Relaxed structures from a DFT study of the reaction O-H* + AlEt3 → O-AlEt2* + C2H6 (first ligand exchange) on amorphous InGaZnO4 with 6.9 OH per nm²

They can include metastable forms, forms that only their symmetry keeps from distorting, and reference structures, such as a clean host or a free molecule. Many lattices were held, and may come from another functional. Learned potentials proposed many of the starting structures, and made any amorphous part.

A slab (1 Al, 6 C, 12 Ga, 29 H, 12 In, 55 O and 12 Zn atoms), relaxed in r2SCAN+rVV10 with the first 49 atoms held:
127
Lattice="10.829 0 0 0.3179 10.7511 0 0 0 30" pbc="T T F"
H 6.159 1.301 6.038
H 9.985 6.903 6
O 6.706 1.677 6.732
H 1.832 8.44 6.737
O 10.09 6.826 6.95
O 8.868 9.608 7.05
H 6.772 5.285 7.134
O 2.513 8.651 7.381
H 3.297 10.146 7.561
Zn 3.717 7.121 7.902
Zn 6.086 3.032 8.03
O 6.423 4.947 7.963
O 2.601 5.678 8.016
In 7.698 0.346 8.124
Zn 0.766 6.134 8.088
Ga 9.493 8.29 8.071
O 3.888 10.652 8.162
O 5.386 7.717 8.442
O 4.489 2.702 9.114
O 0.259 7.92 9.051
O 1.716 3.176 9.243
Zn 1.709 9.127 9.236
Ga 4.83 9.322 9.173
O 7.258 2.042 9.269
In 2.622 1.39 9.402
H 9.552 5.044 9.396
O 10.501 5.272 9.447
O 8.415 7.617 9.45
O 6.345 10.305 9.376
In 3.377 4.463 9.578
In 6.727 6.307 9.645
O 9.246 10.39 9.787
O 0.994 0.127 9.881
O 3.435 8.628 10.243
In 5.629 1.426 10.6
O 8.09 4.944 10.619
O 4.987 5.459 10.582
Ga 10.218 0.599 10.681
O 9.913 2.411 10.734
Zn 8.079 2.971 10.749
In 10.23 7.105 10.838
In 7.68 9.351 10.783
In 0.573 3.853 10.89
O 3.678 0.929 11.12
O 2.184 5.177 11.183
Zn 4.381 7.154 11.381
O 6.286 7.765 11.385
O 6.467 2.804 11.964
Zn 2.419 8.978 11.968
O 0.565 8.51 11.882
O 6.58 0.07 11.986
O 1.539 2.337 12.105
O 10.406 5.541 12.22
Zn 5.665 4.573 12.298
Ga 8.679 4.98 12.437
O 9.947 0.345 12.53
O 8.766 8.311 12.455
Ga 2.899 1.186 12.875
O 3.29 7.312 12.909
Ga 7.108 7.542 13.08
Ga 10.28 9.335 13.098
O 8.913 3.296 13.199
O 7.182 5.71 13.235
In 2.287 5.439 13.281
O 3.058 10.095 13.339
In 10.763 2.172 13.45
In 6.532 1.255 13.615
O 4.261 4.63 13.673
O 4.447 1.663 13.905
O 6.002 8.469 14.206
Zn 4.09 8.59 14.181
O 1.636 1.325 14.465
O 0.99 4.059 14.477
Ga 4.737 3.265 14.786
O 1.209 6.636 14.832
O 10.797 9.621 14.847
O 6.609 2.949 15.024
Ga 8.408 3.364 15.005
O 7.416 0.035 15.104
Zn 1.895 10.28 15.213
H 1.78 7.285 15.312
O 9.747 2.128 15.457
O 9.137 4.974 15.521
O 8.389 7.935 15.539
Ga 6.996 9.177 15.603
Ga 0.2 5.304 15.707
O 2.864 8.63 15.73
Zn 9.22 0.329 15.762
In 1.534 2.539 16.118
O 3.633 3.205 16.303
Zn 10.239 8.445 16.281
Ga 8.39 6.36 16.505
H 3.298 8.666 16.594
H 3.7 3.971 16.889
O 1.453 0.65 17.023
O 0.947 4.269 17.129
O 10.241 6.673 17.072
O 5.919 8.97 17.053
O 6.934 5.911 17.431
O 10.034 10.086 17.364
H 0.673 0.408 17.547
H 6.426 6.717 17.613
H 2.304 6.485 17.688
H 6.008 9.648 17.729
H 0.468 4.31 17.984
H 9.487 10.018 18.154
H 9.642 3.047 18.315
H 1.984 8.928 18.435
H 8.202 8.394 18.571
C 1.986 6.747 18.711
Al 10.834 6.519 18.858
H 3.568 8.286 18.888
C 2.486 8.162 19.041
C 10.009 3.303 19.318
H 0.185 2.87 19.415
H 2.508 6.022 19.353
H 8.93 5.135 19.534
C 9.986 4.822 19.58
C 8.446 8.216 19.631
H 10.499 8.929 19.688
H 7.858 7.339 19.917
C 9.947 7.994 19.863
H 9.376 2.76 20.028
H 2.283 8.426 20.083
H 8.035 9.068 20.19
H 10.256 4.973 20.639
H 10.104 7.792 20.933

A slab (1 Al, 6 C, 12 Ga, 29 H, 12 In, 55 O and 12 Zn atoms), relaxed in r2SCAN+rVV10 with the first 49 atoms held:
127
Lattice="10.829 0 0 0.3179 10.7511 0 0 0 30" pbc="T T F"
H 6.159 1.301 6.038
H 9.985 6.903 6
O 6.706 1.677 6.732
H 1.832 8.44 6.737
O 10.09 6.826 6.95
O 8.868 9.608 7.05
H 6.772 5.285 7.134
O 2.513 8.651 7.381
H 3.297 10.146 7.561
Zn 3.717 7.121 7.902
Zn 6.086 3.032 8.03
O 6.423 4.947 7.963
O 2.601 5.678 8.016
In 7.698 0.346 8.124
Zn 0.766 6.134 8.088
Ga 9.493 8.29 8.071
O 3.888 10.652 8.162
O 5.386 7.717 8.442
O 4.489 2.702 9.114
O 0.259 7.92 9.051
O 1.716 3.176 9.243
Zn 1.709 9.127 9.236
Ga 4.83 9.322 9.173
O 7.258 2.042 9.269
In 2.622 1.39 9.402
H 9.552 5.044 9.396
O 10.501 5.272 9.447
O 8.415 7.617 9.45
O 6.345 10.305 9.376
In 3.377 4.463 9.578
In 6.727 6.307 9.645
O 9.246 10.39 9.787
O 0.994 0.127 9.881
O 3.435 8.628 10.243
In 5.629 1.426 10.6
O 8.09 4.944 10.619
O 4.987 5.459 10.582
Ga 10.218 0.599 10.681
O 9.913 2.411 10.734
Zn 8.079 2.971 10.749
In 10.23 7.105 10.838
In 7.68 9.351 10.783
In 0.573 3.853 10.89
O 3.678 0.929 11.12
O 2.184 5.177 11.183
Zn 4.381 7.154 11.381
O 6.286 7.765 11.385
O 6.467 2.804 11.964
Zn 2.419 8.978 11.968
O 0.564 8.504 11.893
O 6.573 0.066 11.983
O 1.527 2.3 12.085
O 10.393 5.537 12.215
Zn 5.666 4.572 12.3
Ga 8.669 4.972 12.443
O 9.95 0.338 12.531
O 8.764 8.316 12.462
Ga 2.893 1.195 12.878
O 3.313 7.33 12.917
Ga 7.106 7.545 13.083
Ga 10.282 9.333 13.115
O 8.901 3.285 13.204
O 7.167 5.712 13.222
In 2.31 5.453 13.258
O 3.031 10.113 13.344
In 10.765 2.16 13.448
In 6.537 1.261 13.607
O 4.255 4.616 13.667
O 4.449 1.652 13.904
O 6.016 8.471 14.234
Zn 4.1 8.628 14.18
O 0.979 4.052 14.372
O 1.654 1.387 14.512
O 1.171 6.65 14.739
Ga 4.709 3.251 14.79
O 10.808 9.638 14.868
O 6.589 2.946 15.031
Ga 8.389 3.358 15.012
O 7.455 0.035 15.068
H 1.73 7.287 15.242
Zn 1.896 10.338 15.229
O 9.75 2.143 15.464
O 9.092 5.005 15.459
O 8.436 7.929 15.536
Ga 0.163 5.271 15.551
Ga 7.056 9.178 15.604
O 2.853 8.673 15.719
Zn 9.244 0.338 15.786
In 1.455 2.631 16.165
O 3.598 3.246 16.308
Zn 10.281 8.441 16.299
Ga 8.445 6.374 16.535
H 3.252 8.667 16.598
H 3.697 4.025 16.871
O 1.407 0.718 17.044
O 0.771 4.358 17.105
O 10.307 6.659 17.057
O 6.101 9.002 17.144
H 6.567 1.2 17.16
O 9.953 10.056 17.406
H 2.74 6.597 17.486
H 0.694 0.472 17.649
O 7.026 6.035 17.56
H 6.551 6.869 17.706
H 6.041 9.81 17.662
H 7.219 3.564 17.843
H 8.615 2.463 17.926
H 9.295 9.999 18.106
C 6.682 1.489 18.209
C 7.624 2.679 18.345
Al 0.508 5.707 18.294
H 1.504 8.732 18.256
C 2.232 6.667 18.464
H 5.687 1.725 18.598
H 7.055 0.625 18.772
C 2.169 8.138 18.898
H 3.148 8.64 18.89
H 2.89 6.118 19.155
H 7.773 2.954 19.392
H 9.362 4.661 19.543
H 8.962 7.136 19.739
C 10.186 5.325 19.838
H 1.778 8.238 19.915
C 9.6 6.605 20.456
H 10.744 4.769 20.604
H 10.384 7.305 20.766
H 8.981 6.409 21.338

A slab (1 Al, 6 C, 12 Ga, 29 H, 12 In, 55 O and 12 Zn atoms), relaxed in r2SCAN+rVV10 with the first 49 atoms held:
127
Lattice="10.829 0 0 0.3179 10.7511 0 0 0 30" pbc="T T F"
H 6.159 1.301 6.038
H 9.985 6.903 6
O 6.706 1.677 6.732
H 1.831 8.44 6.737
O 10.09 6.826 6.95
O 8.868 9.608 7.05
H 6.772 5.285 7.134
O 2.513 8.651 7.381
H 3.297 10.146 7.561
Zn 3.717 7.121 7.902
Zn 6.086 3.032 8.03
O 6.423 4.947 7.963
O 2.601 5.678 8.016
In 7.698 0.346 8.124
Zn 0.766 6.134 8.088
Ga 9.493 8.29 8.071
O 3.888 10.652 8.162
O 5.386 7.717 8.442
O 4.489 2.702 9.114
O 0.259 7.92 9.051
O 1.716 3.176 9.243
Zn 1.709 9.127 9.236
Ga 4.83 9.322 9.173
O 7.258 2.042 9.269
In 2.622 1.39 9.402
H 9.552 5.044 9.396
O 10.501 5.272 9.447
O 6.345 10.305 9.376
O 8.415 7.617 9.45
In 3.377 4.463 9.578
In 6.727 6.307 9.645
O 9.246 10.389 9.787
O 0.994 0.127 9.881
O 3.435 8.629 10.243
In 5.629 1.426 10.6
O 8.09 4.944 10.619
O 4.987 5.459 10.582
Ga 10.218 0.599 10.681
O 9.913 2.411 10.734
Zn 8.079 2.971 10.749
In 10.23 7.105 10.838
In 7.68 9.351 10.783
In 0.573 3.853 10.89
O 3.678 0.929 11.12
O 2.184 5.177 11.183
Zn 4.381 7.154 11.381
O 6.287 7.765 11.385
O 6.467 2.804 11.964
Zn 2.419 8.977 11.968
O 0.569 8.501 11.887
O 6.591 0.075 11.986
O 1.539 2.356 12.119
O 10.402 5.534 12.222
Zn 5.664 4.575 12.304
Ga 8.676 4.968 12.447
O 8.776 8.317 12.431
O 9.954 0.344 12.527
Ga 2.893 1.192 12.872
O 3.293 7.314 12.904
Ga 7.129 7.548 13.087
Ga 10.283 9.336 13.094
O 8.898 3.277 13.202
O 7.178 5.714 13.232
In 2.293 5.427 13.288
O 3.04 10.103 13.337
In 10.758 2.17 13.456
In 6.531 1.273 13.604
O 4.255 4.615 13.674
O 4.445 1.654 13.888
O 5.991 8.509 14.169
Zn 4.084 8.598 14.16
O 1.644 1.342 14.47
O 0.973 4.063 14.538
Ga 4.707 3.246 14.791
O 10.812 9.641 14.842
O 1.334 6.591 14.868
O 6.586 2.957 15.025
Ga 8.398 3.332 15.016
O 7.403 0.082 15.13
Zn 1.904 10.294 15.199
H 1.887 7.266 15.326
O 9.75 2.103 15.45
O 8.395 7.953 15.358
O 9.111 4.938 15.51
Ga 7.025 9.197 15.535
Zn 9.222 0.318 15.795
Ga 0.217 5.334 15.77
O 2.905 8.665 15.751
In 1.494 2.546 16.13
O 3.598 3.155 16.297
Zn 10.338 8.427 16.25
Ga 8.498 6.426 16.388
H 3.38 8.724 16.59
O 10.277 6.685 16.945
O 1.421 0.64 17.022
H 3.789 3.774 17.017
O 6.011 8.849 17.032
O 0.843 4.216 17.235
H 4.296 5.903 17.298
H 6.493 7.212 17.326
O 6.952 6.328 17.372
O 9.991 10.024 17.378
H 7.537 2.886 17.49
H 0.658 0.381 17.559
H 6.122 9.452 17.774
H 0.225 4.169 17.978
H 9.408 9.934 18.139
H 9.009 2.249 18.239
H 2.981 5.307 18.324
C 4.016 5.678 18.337
C 8.112 2.857 18.427
H 9.186 4.749 18.358
H 5.068 3.761 18.484
H 8.036 8.43 18.802
H 3.983 6.645 18.853
C 8.41 4.26 18.974
C 5.025 4.728 19.012
H 7.485 2.295 19.129
Al 6.851 5.519 19.081
H 9.213 7.482 19.696
C 8.262 8.017 19.797
H 8.876 4.175 19.967
H 4.659 4.476 20.017
C 7.126 7.094 20.268
H 6.2 7.68 20.362
H 8.44 8.871 20.465
H 7.345 6.757 21.291

A slab (1 Al, 6 C, 12 Ga, 29 H, 12 In, 55 O and 12 Zn atoms), relaxed in r2SCAN+rVV10 with the first 49 atoms held:
127
Lattice="10.829 0 0 0.3179 10.7511 0 0 0 30" pbc="T T F"
H 6.159 1.301 6.038
H 9.985 6.903 6
O 6.706 1.677 6.732
H 1.831 8.44 6.737
O 10.09 6.826 6.95
O 8.868 9.608 7.05
H 6.772 5.285 7.134
O 2.513 8.651 7.381
H 3.297 10.146 7.561
Zn 3.717 7.121 7.902
Zn 6.086 3.032 8.03
O 6.423 4.947 7.963
O 2.601 5.678 8.016
In 7.698 0.346 8.124
Zn 0.766 6.134 8.088
Ga 9.493 8.29 8.071
O 3.888 10.652 8.162
O 5.386 7.717 8.442
O 4.489 2.702 9.114
O 0.259 7.92 9.051
O 1.716 3.176 9.243
Zn 1.709 9.127 9.236
Ga 4.83 9.322 9.173
O 7.258 2.042 9.269
In 2.622 1.39 9.402
H 9.552 5.044 9.396
O 10.501 5.272 9.447
O 6.345 10.305 9.376
O 8.415 7.617 9.45
In 3.377 4.463 9.578
In 6.727 6.307 9.645
O 9.246 10.389 9.787
O 0.994 0.127 9.881
O 3.435 8.629 10.243
In 5.629 1.426 10.6
O 8.09 4.944 10.619
O 4.987 5.459 10.582
Ga 10.218 0.599 10.681
O 9.913 2.411 10.734
Zn 8.079 2.971 10.749
In 10.23 7.105 10.838
In 7.68 9.351 10.783
In 0.573 3.853 10.89
O 3.678 0.929 11.12
O 2.184 5.177 11.183
Zn 4.381 7.154 11.381
O 6.287 7.765 11.385
O 6.467 2.804 11.964
Zn 2.419 8.977 11.968
O 0.568 8.505 11.885
O 6.589 0.074 11.984
O 1.539 2.357 12.118
O 10.4 5.531 12.221
Zn 5.662 4.574 12.307
Ga 8.673 4.968 12.447
O 8.775 8.317 12.431
O 9.951 0.348 12.527
Ga 2.892 1.191 12.871
O 3.297 7.314 12.905
Ga 7.128 7.548 13.093
Ga 10.279 9.339 13.09
O 8.896 3.279 13.213
O 7.174 5.713 13.23
In 2.294 5.425 13.287
O 3.044 10.099 13.339
In 10.756 2.176 13.454
In 6.54 1.278 13.6
O 4.251 4.608 13.675
O 4.45 1.647 13.878
O 5.997 8.502 14.193
Zn 4.09 8.597 14.161
O 1.636 1.338 14.464
O 0.966 4.061 14.537
Ga 4.697 3.234 14.789
O 10.813 9.646 14.836
O 1.323 6.596 14.851
O 6.582 2.961 15.023
Ga 8.395 3.34 15.028
O 7.427 0.08 15.105
Zn 1.907 10.29 15.19
H 1.887 7.262 15.31
O 8.403 7.929 15.348
O 9.754 2.118 15.469
O 9.106 4.946 15.525
Ga 7.058 9.197 15.54
O 2.9 8.656 15.746
Zn 9.233 0.327 15.796
Ga 0.223 5.335 15.77
In 1.469 2.535 16.13
Zn 10.351 8.419 16.227
O 3.579 3.113 16.282
Ga 8.522 6.434 16.425
H 3.344 8.695 16.601
O 1.407 0.625 17.014
H 3.786 3.704 17.024
H 4.499 5.893 16.961
O 10.307 6.688 16.952
O 6.159 8.917 17.117
O 0.859 4.221 17.232
H 7.166 2.546 17.439
O 9.971 10.004 17.368
H 6.649 7.317 17.544
H 0.656 0.361 17.565
O 7.09 6.425 17.561
H 6.179 9.644 17.746
H 3.033 5.533 17.892
H 0.265 4.189 17.994
C 4.103 5.774 17.98
H 8.965 4.265 18.088
H 9.37 9.939 18.116
H 8.542 1.79 18.255
H 4.92 3.757 18.344
C 7.726 2.517 18.383
H 4.153 6.769 18.438
C 8.213 3.909 18.814
C 4.919 4.759 18.805
H 7.036 2.097 19.123
Al 6.815 5.332 19.075
H 8.771 3.819 19.759
H 4.426 4.611 19.775
H 6.495 7.446 20.513
C 7.13 6.55 20.601
H 8.163 6.929 20.557
C 6.888 5.9 21.971
H 7.533 5.027 22.122
H 5.856 5.547 22.07
H 7.072 6.578 22.813

A slab (1 Al, 6 C, 12 Ga, 29 H, 12 In, 55 O and 12 Zn atoms), relaxed in r2SCAN+rVV10 with the first 49 atoms held:
127
Lattice="10.829 0 0 0.3179 10.7511 0 0 0 30" pbc="T T F"
H 6.159 1.301 6.038
H 9.985 6.903 6
O 6.706 1.677 6.732
H 1.831 8.44 6.737
O 10.09 6.826 6.95
O 8.868 9.608 7.05
H 6.772 5.285 7.134
O 2.513 8.651 7.381
H 3.297 10.146 7.561
Zn 3.717 7.121 7.902
Zn 6.086 3.032 8.03
O 6.423 4.947 7.963
O 2.601 5.678 8.016
In 7.698 0.346 8.124
Zn 0.766 6.134 8.088
Ga 9.493 8.29 8.071
O 3.888 10.652 8.162
O 5.386 7.717 8.442
O 4.489 2.702 9.114
O 0.259 7.92 9.051
O 1.716 3.176 9.243
Zn 1.709 9.127 9.236
Ga 4.83 9.322 9.173
O 7.258 2.042 9.269
In 2.622 1.39 9.402
H 9.552 5.044 9.396
O 10.501 5.272 9.447
O 6.345 10.305 9.376
O 8.415 7.617 9.45
In 3.377 4.463 9.578
In 6.727 6.307 9.645
O 9.246 10.389 9.787
O 0.994 0.127 9.881
O 3.435 8.629 10.243
In 5.629 1.426 10.6
O 8.09 4.944 10.619
O 4.987 5.459 10.582
Ga 10.218 0.599 10.681
O 9.913 2.411 10.734
Zn 8.079 2.971 10.749
In 10.23 7.105 10.838
In 7.68 9.351 10.783
In 0.573 3.853 10.89
O 3.678 0.929 11.12
O 2.184 5.177 11.183
Zn 4.381 7.154 11.381
O 6.287 7.765 11.385
O 6.467 2.804 11.964
Zn 2.419 8.977 11.968
O 0.569 8.501 11.888
O 6.592 0.075 11.986
O 1.538 2.356 12.12
O 10.401 5.533 12.221
Zn 5.662 4.573 12.303
Ga 8.675 4.969 12.447
O 8.775 8.318 12.432
O 9.956 0.345 12.528
Ga 2.893 1.195 12.871
O 3.296 7.316 12.906
Ga 7.127 7.549 13.089
Ga 10.282 9.337 13.094
O 8.898 3.277 13.201
O 7.177 5.714 13.232
In 2.293 5.429 13.288
O 3.032 10.107 13.336
In 10.759 2.172 13.457
In 6.534 1.273 13.604
O 4.251 4.607 13.669
O 4.45 1.653 13.878
O 5.988 8.51 14.173
Zn 4.082 8.61 14.157
O 1.646 1.351 14.475
O 0.973 4.069 14.539
Ga 4.706 3.242 14.79
O 10.805 9.644 14.845
O 1.317 6.607 14.854
O 6.586 2.952 15.035
Ga 8.397 3.332 15.016
O 7.401 0.08 15.132
Zn 1.895 10.306 15.201
H 1.875 7.276 15.312
O 8.389 7.943 15.354
O 9.75 2.105 15.451
O 9.113 4.936 15.509
Ga 7.026 9.194 15.539
O 2.901 8.68 15.75
Zn 9.22 0.321 15.796
Ga 0.219 5.342 15.77
In 1.496 2.559 16.136
Zn 10.33 8.425 16.248
O 3.592 3.149 16.284
Ga 8.493 6.42 16.387
H 3.37 8.747 16.59
O 10.271 6.686 16.949
O 1.408 0.653 17.029
H 3.911 3.587 17.095
O 6.048 8.844 17.06
O 0.879 4.247 17.232
O 6.956 6.305 17.386
H 6.509 7.194 17.374
O 9.97 10.018 17.38
H 7.702 2.717 17.504
H 0.645 0.398 17.569
H 6.138 9.477 17.779
H 0.292 4.22 17.999
H 5.402 3.536 18.118
H 9.384 9.939 18.139
H 4.469 5.049 18.199
H 9.157 2.169 18.346
H 9.223 4.686 18.297
C 8.236 2.758 18.465
C 5.126 4.377 18.778
C 8.47 4.199 18.94
Al 6.839 5.371 19.026
H 7.957 8.306 19.023
H 7.597 2.215 19.171
H 3.461 3.301 19.768
H 8.939 4.182 19.935
H 9.078 7.305 19.931
C 4.382 3.849 20.009
C 8.116 7.826 20.001
C 6.963 6.862 20.332
H 6.021 7.428 20.389
H 5.01 3.169 20.592
H 4.099 4.668 20.677
H 8.238 8.632 20.735
H 7.112 6.469 21.348

A slab (1 Al, 6 C, 12 Ga, 29 H, 12 In, 55 O and 12 Zn atoms), relaxed in r2SCAN+rVV10 with the first 49 atoms held:
127
Lattice="10.829 0 0 0.3179 10.7511 0 0 0 30" pbc="T T F"
H 6.159 1.301 6.038
H 9.985 6.903 6
O 6.706 1.677 6.732
H 1.832 8.44 6.737
O 10.09 6.826 6.95
O 8.868 9.608 7.05
H 6.772 5.285 7.134
O 2.513 8.651 7.381
H 3.297 10.146 7.561
Zn 3.717 7.121 7.902
Zn 6.086 3.032 8.03
O 6.423 4.947 7.963
O 2.601 5.678 8.016
In 7.698 0.346 8.124
Zn 0.766 6.134 8.088
Ga 9.493 8.29 8.071
O 3.888 10.652 8.162
O 5.386 7.717 8.442
O 4.489 2.702 9.114
O 0.259 7.92 9.051
O 1.716 3.176 9.243
Zn 1.709 9.127 9.236
Ga 4.83 9.322 9.173
O 7.258 2.042 9.269
In 2.622 1.39 9.402
H 9.552 5.044 9.396
O 10.501 5.272 9.447
O 8.415 7.617 9.45
O 6.345 10.305 9.376
In 3.377 4.463 9.578
In 6.727 6.307 9.645
O 9.246 10.39 9.787
O 0.994 0.127 9.881
O 3.435 8.628 10.243
In 5.629 1.426 10.6
O 8.09 4.944 10.619
O 4.987 5.459 10.582
Ga 10.218 0.599 10.681
O 9.913 2.411 10.734
Zn 8.079 2.971 10.749
In 10.23 7.105 10.838
In 7.68 9.351 10.783
In 0.573 3.853 10.89
O 3.678 0.929 11.12
O 2.184 5.177 11.183
Zn 4.381 7.154 11.381
O 6.286 7.765 11.385
O 6.467 2.804 11.964
Zn 2.419 8.978 11.968
O 0.569 8.501 11.888
O 6.59 0.075 11.986
O 1.539 2.356 12.119
O 10.402 5.533 12.222
Zn 5.663 4.573 12.305
Ga 8.675 4.967 12.447
O 8.776 8.316 12.432
O 9.953 0.345 12.528
Ga 2.894 1.192 12.873
O 3.292 7.312 12.904
Ga 7.129 7.547 13.087
Ga 10.283 9.336 13.095
O 8.899 3.278 13.206
O 7.178 5.713 13.233
In 2.291 5.427 13.289
O 3.042 10.102 13.337
In 10.759 2.172 13.456
In 6.533 1.274 13.604
O 4.253 4.612 13.676
O 4.446 1.653 13.889
O 5.992 8.506 14.17
Zn 4.084 8.597 14.16
O 1.644 1.342 14.469
O 0.971 4.064 14.54
Ga 4.706 3.244 14.793
O 10.811 9.641 14.844
O 1.332 6.591 14.871
O 6.585 2.954 15.026
Ga 8.398 3.331 15.022
O 7.403 0.082 15.131
Zn 1.907 10.294 15.199
H 1.887 7.265 15.329
O 8.396 7.953 15.365
O 9.753 2.102 15.451
O 9.11 4.935 15.522
Ga 7.025 9.197 15.535
Zn 9.223 0.316 15.792
Ga 0.217 5.335 15.776
O 2.906 8.664 15.752
In 1.489 2.544 16.13
O 3.597 3.149 16.3
Zn 10.337 8.428 16.256
Ga 8.497 6.426 16.398
H 3.381 8.724 16.59
O 1.422 0.639 17.023
H 3.793 3.763 17.024
O 10.278 6.685 16.951
O 6.015 8.854 17.036
O 0.846 4.216 17.237
H 4.287 5.927 17.311
H 6.497 7.22 17.338
H 7.499 2.917 17.437
O 6.951 6.333 17.382
O 9.996 10.027 17.38
H 0.652 0.378 17.55
H 6.116 9.469 17.769
H 0.226 4.167 17.978
H 9.415 9.936 18.143
H 8.934 2.217 18.204
H 2.971 5.34 18.339
C 8.053 2.849 18.385
H 9.177 4.714 18.372
C 4.009 5.703 18.352
H 5.048 3.776 18.489
H 8.049 8.428 18.826
H 3.985 6.67 18.869
C 8.381 4.231 18.967
C 5.01 4.742 19.021
H 7.391 2.293 19.059
Al 6.844 5.517 19.086
H 9.229 7.449 19.682
C 8.286 7.994 19.809
H 8.83 4.11 19.964
H 4.645 4.488 20.025
C 7.147 7.077 20.284
H 6.228 7.672 20.397
H 8.486 8.832 20.489
H 7.375 6.726 21.301

A slab (1 Al, 6 C, 12 Ga, 29 H, 12 In, 55 O and 12 Zn atoms), relaxed in r2SCAN+rVV10 with the first 49 atoms held:
127
Lattice="10.829 0 0 0.3179 10.7511 0 0 0 30" pbc="T T F"
H 6.159 1.301 6.038
H 9.985 6.903 6
O 6.706 1.677 6.732
H 1.831 8.44 6.737
O 10.09 6.826 6.95
O 8.868 9.608 7.05
H 6.772 5.285 7.134
O 2.513 8.651 7.381
H 3.297 10.146 7.561
Zn 3.717 7.121 7.902
Zn 6.086 3.032 8.03
O 6.423 4.947 7.963
O 2.601 5.678 8.016
In 7.698 0.346 8.124
Zn 0.766 6.134 8.088
Ga 9.493 8.29 8.071
O 3.888 10.652 8.162
O 5.386 7.717 8.442
O 4.489 2.702 9.114
O 0.259 7.92 9.051
O 1.716 3.176 9.243
Zn 1.709 9.127 9.236
Ga 4.83 9.322 9.173
O 7.258 2.042 9.269
In 2.622 1.39 9.402
H 9.552 5.044 9.396
O 10.501 5.272 9.447
O 6.345 10.305 9.376
O 8.415 7.617 9.45
In 3.377 4.463 9.578
In 6.727 6.307 9.645
O 9.246 10.389 9.787
O 0.994 0.127 9.881
O 3.435 8.629 10.243
In 5.629 1.426 10.6
O 8.09 4.944 10.619
O 4.987 5.459 10.582
Ga 10.218 0.599 10.681
O 9.913 2.411 10.734
Zn 8.079 2.971 10.749
In 10.23 7.105 10.838
In 7.68 9.351 10.783
In 0.573 3.853 10.89
O 3.678 0.929 11.12
O 2.184 5.177 11.183
Zn 4.381 7.154 11.381
O 6.287 7.765 11.385
O 6.467 2.804 11.964
Zn 2.419 8.977 11.968
O 0.57 8.5 11.889
O 6.59 0.075 11.987
O 1.538 2.357 12.12
O 10.403 5.534 12.223
Zn 5.662 4.574 12.305
Ga 8.675 4.968 12.447
O 8.776 8.316 12.431
O 9.953 0.343 12.527
Ga 2.892 1.192 12.873
O 3.292 7.312 12.904
Ga 7.129 7.548 13.087
Ga 10.284 9.336 13.094
O 8.898 3.279 13.205
O 7.178 5.714 13.233
In 2.288 5.428 13.289
O 3.04 10.102 13.338
In 10.756 2.17 13.455
In 6.531 1.274 13.605
O 4.252 4.615 13.675
O 4.445 1.653 13.89
O 5.991 8.507 14.17
Zn 4.083 8.595 14.161
O 1.643 1.342 14.469
O 0.97 4.066 14.54
Ga 4.705 3.246 14.79
O 10.812 9.642 14.842
O 1.326 6.598 14.868
O 6.584 2.958 15.023
Ga 8.397 3.333 15.021
O 7.401 0.084 15.133
Zn 1.905 10.296 15.201
H 1.885 7.266 15.328
O 9.75 2.102 15.449
O 8.397 7.955 15.362
O 9.111 4.936 15.521
Ga 7.026 9.198 15.535
Zn 9.222 0.316 15.793
Ga 0.216 5.337 15.776
O 2.906 8.666 15.753
In 1.492 2.547 16.128
O 3.599 3.155 16.301
Zn 10.344 8.425 16.251
Ga 8.496 6.428 16.392
H 3.383 8.727 16.591
O 1.422 0.644 17.023
H 3.776 3.798 17.004
O 10.276 6.685 16.951
O 6.017 8.851 17.036
O 0.848 4.219 17.236
H 4.293 5.921 17.299
H 6.495 7.216 17.33
H 7.495 2.934 17.427
O 6.949 6.329 17.374
O 9.999 10.025 17.377
H 0.655 0.383 17.555
H 6.123 9.464 17.771
H 0.24 4.176 17.986
H 9.42 9.932 18.141
H 8.927 2.225 18.191
H 2.972 5.35 18.332
C 4.01 5.712 18.342
C 8.047 2.858 18.376
H 9.179 4.718 18.384
H 5.037 3.786 18.516
H 3.986 6.687 18.843
H 8.091 8.408 18.789
H 7.381 2.298 19.042
C 8.377 4.234 18.969
C 5.007 4.761 19.03
Al 6.845 5.525 19.084
H 9.253 7.435 19.675
C 8.315 7.992 19.784
H 8.817 4.104 19.969
H 4.64 4.528 20.039
C 7.162 7.096 20.265
H 6.25 7.703 20.363
H 8.518 8.842 20.449
H 7.381 6.757 21.288
